compound & symmetry & case & theory & remark & substitutional energy [eV] \\
\hline
WMoTe$_{4}$ & P$\bar{6}$m2, no. 187 & Nb$_{\mathrm{Mo}}$ center, 1 out of 4 & r2SCAN+rVV10 & doubtful: it includes the strain energy of another functional's geometry & -0.43 \\
stannite Cu$_{2}$HgGeS$_{4}$ & - & In$_{\mathrm{Hg}}$ center, +1.5% biaxial strain in the (001) plane, 1/4 doping & DFT-PBEsol & - & -0.13 \\
Ge3Si & R3m & Al substituting for Si, 1 in 7 & DFT-PBEsol & doubtful & 0.40 \\
Ge$_{3}$Si$_{3}$N$_{8}$ & R$\bar{3}$m, no. 166 & In$_{\mathrm{Si}}$ center, 1 out of 6 & DFT-PBEsol & - & 6.09 \\
Ce$_{2}$ZrS$_{6}$ & P$\bar{3}$m1, no. 164 & Y$_{\mathrm{Ce}}$ center, 1 out of 8 & DFT-PBEsol & - & 0.49 \\
Mg$_{3}$Zn$_{2}$O$_{5}$ & R$\bar{3}$m, no. 166 & P$_{\mathrm{O}}$ center (site 3 of 3), 1 out of 20 & SevenNet-l3i5 (machine-learned potential) & - & 5.53 \\
NbMoS$_{3}$Se & P3m1, no. 156 & As$_{\mathrm{Se}}$ center, 1 out of 4 & MACE-MPA-0 (machine-learned potential) & doubtful: it includes the strain energy of another functional's geometry & 1.35 \\
VMo3N4 & P-3m1 & Mn substituting for V, 1 in 4 & r2SCAN+rVV10 & doubtful: it includes the strain energy of another functional's geometry & 2.07 \\